Simulation summary

| Compound | Case | Theory | Remark | Binding energy (positive if bound) relative to 2 separate atoms of interstitial F 5.2 Å into the amorphous Al2O3 (Fermi level at mid-gap of GaN) [eV] | Binding energy (positive if bound) relative to 2 separate atoms of interstitial F 5.2 Å into the amorphous Al2O3 (Fermi level at the CBM of GaN) [eV] |
|---|---|---|---|---|---|
| an O vacancy with added 2 F near the interface of Al2O3 on GaN(0001) | 1.1 Å into the amorphous Al2O3 from interface 2, the N face, (000-1), of GaN against Al2O3 | HSE06 | one site in one model; the defect moves or rebonds away from this site; not checked against measurements | 3.04 | -0.17 |